Simulation summary

With r²SCAN+rVV10, we obtain for an AbA BcB CaC AbA BcB CaC homostructure of 6 MoS$_2$ layers (registry given bottom first, anions in caps) (remark: not checked against measurements) a VB edge position at Γ relative to E$_{vac}$ on the upper side of -5.605 eV, a share of the VBM partial charge density in layer 1 from the bottom of 0.00 %, a share of the VBM partial charge density in layer 2 from the bottom of 2 %, a share of the VBM partial charge density in layer 3 from the bottom of 10 %, a share of the VBM partial charge density in layer 4 from the bottom of 30 % and a share of the VBM partial charge density in layer 5 from the bottom of 43 %.
Calculations on a stack of MoS2, WS2 and WS2 (bottom to top) in AbA BcB AbA stacking (anion positions in capital letters, lowest plane first, strained to remove the lattice mismatch) with HSE06 on r²SCAN+rVV10 geometries (remark: not checked against measurements) yield a VB edge position at Γ relative to E$_{vac}$ on the upper side of -5.602 eV, a share of the VBM partial charge density in layer 1 from the bottom of 13 %, a share of the VBM partial charge density in layer 2 from the bottom of 62 %, a share of the VBM partial charge density in layer 3 from the bottom of 25 %, an energy of the conduction band bottom at K with the top-side vacuum level set to zero of -4.200 eV and a layer-resolved CBM weight (layer 1, numbered bottom to top) of 100 %.
Calculations on a bilayer of H-MoSTe (Te-Mo-S from the bottom) on MoSe2 in AbA BaB stacking (sites lettered from the bottom, anions in capitals, strained to a common lattice) with optB86b-vdW (remark: not checked against measurements) yield a valence band edge referenced to the upper vacuum level of -6.120 eV and a vacuum-aligned CBM (top-side vacuum reference) of -5.371 eV.
Calculations on bilayer H-MoTe$_2$ at 0° twist with the stacking sequence AbA BcB (biaxially strained by -1%, stacking written from the bottom layer up, anion sites capitalized) with rev-vdW-DF2 (remark: not checked against measurements) yield a valence band edge referenced to the upper vacuum level of -5.046 eV and a vacuum-aligned CBM (top-side vacuum reference) of -4.074 eV.
With rev-vdW-DF2, we obtain for a 6-layer stack of InSe in AbbA BccB CaaC AbbA BccB CaaC stacking (registry given bottom first, anions in caps) (remark: not checked against measurements) a valence band edge referenced to the upper vacuum level of -5.568 eV and a vacuum-aligned CBM (top-side vacuum reference) of -5.100 eV.
With HSE06 on r²SCAN+rVV10 geometries, we obtain for a parallel bilayer of GaSe-type AlTe on InSe in AbbA BccB stacking (anion positions in capital letters, lowest plane first, strained to remove the lattice mismatch) (remark: not checked against measurements) a valence band edge vs. the vacuum level above the top surface (at 0.19 of the way along Γ→K) of -5.680 eV, a share of the VBM partial charge density in layer 1 from the bottom of 23 %, a share of the VBM partial charge density in layer 2 from the bottom of 77 %, a Γ-valley conduction band edge E$_c$ relative to the vacuum level on the upper side of -4.023 eV, a layer-resolved CBM weight (layer 1, numbered bottom to top) of 92 % and a layer-resolved CBM weight (layer 2, numbered bottom to top) of 8 %.
Calculations on a Janus Te–Mo–S monolayer (H-MoSTe) placed Te face down on single-layer WSe$_2$ with the AbA CbC stacking pattern (anion positions in capital letters, lowest plane first, strained to remove the lattice mismatch) with r²SCAN+rVV10 (remark: not checked against measurements) yield a VB edge position at Γ relative to E$_{vac}$ on the upper side of -6.132 eV, a share of the VBM partial charge density in layer 1 from the bottom of 1 %, a share of the VBM partial charge density in layer 2 from the bottom of 99 %, an energy of the conduction band bottom at K with the top-side vacuum level set to zero of -5.206 eV, a layer-resolved CBM weight (layer 1, numbered bottom to top) of 100 % and a layer-resolved CBM weight (layer 2, numbered bottom to top) of 0.00 %.
Calculations on few-layer WS$_2$ (5 layers, AbA BcB AbA BaB AbA stacking order) (registry given bottom first, anions in caps) with HSE06 on r²SCAN+rVV10 geometries (remark: not checked against measurements) yield a VB edge position at Γ relative to E$_{vac}$ on the upper side of -5.513 eV, a share of the VBM partial charge density in layer 1 from the bottom of 8 %, a share of the VBM partial charge density in layer 2 from the bottom of 35 %, a share of the VBM partial charge density in layer 3 from the bottom of 35 %, a share of the VBM partial charge density in layer 4 from the bottom of 18 % and a share of the VBM partial charge density in layer 5 from the bottom of 3 %.
Calculations on a 4-layer stack of BN in Ab Bc Ab Bc stacking (registry given bottom first, anions in caps) with LDA (remark: not checked against measurements) yield a valence band edge referenced to the upper vacuum level of -5.984 eV and a vacuum-aligned CBM (top-side vacuum reference) of -1.784 eV.
With r²SCAN+rVV10, we obtain for few-layer WSe$_2$ (5 layers, AbA BcB AbA BaB AbA stacking order) (registry given bottom first, anions in caps) (remark: not checked against measurements) a VB edge position at Γ relative to E$_{vac}$ on the upper side of -5.052 eV, a share of the VBM partial charge density in layer 1 from the bottom of 8 %, a share of the VBM partial charge density in layer 2 from the bottom of 35 %, a share of the VBM partial charge density in layer 3 from the bottom of 36 %, a share of the VBM partial charge density in layer 4 from the bottom of 18 % and a share of the VBM partial charge density in layer 5 from the bottom of 3 %.
With r²SCAN+rVV10, we obtain for an antiparallel bilayer of GaSe-type AlS on H-MoTe2 in AbA BaaB stacking (anion positions in capital letters, lowest plane first, strained to remove the lattice mismatch) (remark: not checked against measurements) a valence-band maximum (VBM) at K vs. vacuum above the slab of -5.036 eV, a share of the VBM partial charge density in layer 1 from the bottom of 100 %, a share of the VBM partial charge density in layer 2 from the bottom of 0.00 %, a conduction band edge at M with respect to the vacuum level above the slab of -4.049 eV, a layer-resolved CBM weight (layer 1, numbered bottom to top) of 3 % and a layer-resolved CBM weight (layer 2, numbered bottom to top) of 97 %.
Calculations on a stack of α-In2Se3 (fourfold side up), α-In2Se3 (fourfold side down) and α-In2Se3 (fourfold side down) (bottom to top) in AcBbA BaAcB AbBcA stacking (registry given bottom first, anions in caps) with r²SCAN+rVV10 (remark: not checked against measurements; rough, as the gap is nearly or fully closed) yield an E$_v$ relative to the top-surface vacuum level (maximum at k = 0.30 × ΓM from Γ) of -6.707 eV, a share of the VBM partial charge density in layer 1 from the bottom of 0.00 %, a share of the VBM partial charge density in layer 2 from the bottom of 0.00 %, a share of the VBM partial charge density in layer 3 from the bottom of 100 %, a Γ-valley conduction band edge E$_c$ relative to the vacuum level on the upper side of -6.689 eV and a layer-resolved CBM weight (layer 1, numbered bottom to top) of 42 %.
With r2SCAN, we obtain for the SnS-type GeS monolayer (+2% strain in the AC direction, ZZ lattice constant fixed, relaxed from a polar geometry) (remark: not checked against measurements) a valence band edge referenced to the upper vacuum level of -5.396 eV and a vacuum-aligned CBM (top-side vacuum reference) of -3.300 eV.
Calculations on a MoSe$_2$(bottom)/MoSe$_2$(middle)/WSe$_2$(top) trilayer in AbA CaC AcA registry (anion positions in capital letters, lowest plane first, strained to remove the lattice mismatch) with rev-vdW-DF2 (remark: not checked against measurements) yield a valence band edge referenced to the upper vacuum level of -5.204 eV and a vacuum-aligned CBM (top-side vacuum reference) of -4.164 eV.
With optB86b-vdW, we obtain for a vdW stack of 4 MoSe$_2$ monolayers in AbA/CaC/AbA/BcB registry (registry given bottom first, anions in caps) (remark: not checked against measurements) a valence band edge referenced to the upper vacuum level of -5.265 eV and a vacuum-aligned CBM (top-side vacuum reference) of -4.299 eV.
Calculations on a bilayer van der Waals heterostructure of MgCl$_2$ on H-MoTe$_2$ in the antiparallel AbA BaC configuration (anion positions in capital letters, lowest plane first, strained to remove the lattice mismatch) with LDA (remark: not checked against measurements) yield a valence band edge referenced to the upper vacuum level of -5.006 eV and a vacuum-aligned CBM (top-side vacuum reference) of -3.826 eV.
Calculations on a bilayer of WSSe (Se-W-S from the bottom) on MoSSe (Se-Mo-S from the bottom) in AbA BcB stacking (anion positions in capital letters, lowest plane first, strained to remove the lattice mismatch) with rev-vdW-DF2 (remark: not checked against measurements) yield a valence band edge referenced to the upper vacuum level of -5.972 eV and a vacuum-aligned CBM (top-side vacuum reference) of -5.250 eV.
Calculations on monolayer HfS$_2$ on monolayer GaS in antiparallel AbbA BaC stacking (anion positions in capital letters, lowest plane first, strained to remove the lattice mismatch) with rev-vdW-DF2 with spin-orbit coupling (remark: not checked against measurements) yield a valence band edge vs. the vacuum level above the top surface (at 0.20 of the way along Γ→K) of -6.323 eV, a share of the VBM partial charge density in layer 1 from the bottom of 85 %, a share of the VBM partial charge density in layer 2 from the bottom of 15 %, a conduction band edge at M with respect to the vacuum level above the slab of -5.362 eV, a layer-resolved CBM weight (layer 1, numbered bottom to top) of 1 % and a layer-resolved CBM weight (layer 2, numbered bottom to top) of 99 %.
With rev-vdW-DF2 with spin-orbit coupling, we obtain for a monolayer of BN atop a polar Ga$_2$Se$_3$ monolayer isostructural with α-In$_2$Se$_3$ (√7×√7 on √3×√3 cells, rotated by 11°, the polar layer strained to fit, the polar layer's dipole away from BN, which lies on its sixfold side) (remark: not checked against measurements) a valence band maximum relative to the vacuum above (at K in the supercell's folded zone) of -5.994 eV, a share of the VBM partial charge density in layer 1 from the bottom of 14 %, a share of the VBM partial charge density in layer 2 from the bottom of 86 %, a conduction band minimum at the supercell Γ point relative to the vacuum level above of -5.124 eV, a layer-resolved CBM weight (layer 1, numbered bottom to top) of 99 % and a layer-resolved CBM weight (layer 2, numbered bottom to top) of 1 %.
With r²SCAN+rVV10, we obtain for antiparallel bilayer PtSe$_2$ with AbC AcB stacking (under 2 GPa of vertical compressive stress, atomic planes lettered upward, capitals mark anions) (remark: not checked against measurements) a valence band edge vs. the vacuum level above the top surface (at 0.21 of the way along Γ→K) of -5.217 eV, a share of the VBM partial charge density in layer 1 from the bottom of 53 %, a share of the VBM partial charge density in layer 2 from the bottom of 47 %, a conduction band minimum (CBM) relative to the top-side vacuum level, at 0.50 of the way from Γ to M of -4.541 eV, a layer-resolved CBM weight (layer 1, numbered bottom to top) of 46 % and a layer-resolved CBM weight (layer 2, numbered bottom to top) of 54 %.
With LDA, we obtain for a parallel bilayer of CdI2-type CaCl2 on InSe in AbbA CaB stacking (sites lettered from the bottom, anions in capitals, strained to a common lattice) (remark: not checked against measurements) a valence band edge referenced to the upper vacuum level of -6.078 eV and a vacuum-aligned CBM (top-side vacuum reference) of -4.423 eV.
Calculations on antiparallel bilayer ZrSe$_2$ with AbC AcB stacking (biaxially strained by -4%, stacking written from the bottom layer up, anion sites capitalized) with LDA (remark: not checked against measurements; rough, as the gap is nearly or fully closed) yield a valence band edge referenced to the upper vacuum level of -5.173 eV and a vacuum-aligned CBM (top-side vacuum reference) of -5.588 eV.
With PBEsol with spin-orbit coupling, we obtain for an NbOI2-type monolayer of NbOI2 (at -2% biaxial strain, relaxed from a polar start) (remark: not checked against measurements; it has no polar well) a VB edge position at Γ relative to E$_{vac}$ on the upper side of -5.059 eV and a Γ-valley conduction band edge E$_c$ relative to the vacuum level on the upper side of -4.501 eV.
With HSE06 on r²SCAN+rVV10 geometries, we obtain for monolayer ZrS2 on a polar monolayer of α-In2Se3-type Ga2Se3 (1×1 on 1×1 cells, the polar layer strained to fit, the polar layer's dipole away from ZrS2, which lies on its sixfold side) (remark: not checked against measurements) an E$_v$ relative to the top-surface vacuum level (maximum at k = 0.24 × ΓM from Γ) of -6.411 eV, a share of the VBM partial charge density in layer 1 from the bottom of 100 %, a share of the VBM partial charge density in layer 2 from the bottom of 0.00 %, a conduction band edge at M with respect to the vacuum level above the slab of -5.123 eV, a layer-resolved CBM weight (layer 1, numbered bottom to top) of 4 % and a layer-resolved CBM weight (layer 2, numbered bottom to top) of 96 %.
Calculations on the H-WSTe/WSe$_2$ van der Waals bilayer (AbA BaB, upper layer ordered S-W-Te from the interface) (anion positions in capital letters, lowest plane first, strained to remove the lattice mismatch) with rev-vdW-DF2 (remark: not checked against measurements) yield a valence band edge referenced to the upper vacuum level of -3.863 eV and a vacuum-aligned CBM (top-side vacuum reference) of -3.269 eV.